DFT results

Within GGA-PBEsol, N at the O position (NO) (next to 3 Sn and 1 Zn) in ordered Mg₀.₅Zn₀.₅Sn₂O₅ [Amm2] (doped with 5% nitrogen) is found to have a net μ_spin per cell of 0.999 Bohr magnetons and a highest spin magnetic moment among all atomic sites of 0.353 Bohr magnetons.

Sb at the Se position (SbSe) in Hf₃S₄Se₂ [P-3m1] (1-in-8 replacement) was studied in LDA (remark: doubtful: the moment doesn't fit the electron count, so bands are partly filled on this k-mesh), where its net μ_spin per cell equals 0.556 Bohr magnetons and its highest spin magnetic moment among all atomic sites equals 0.222 Bohr magnetons.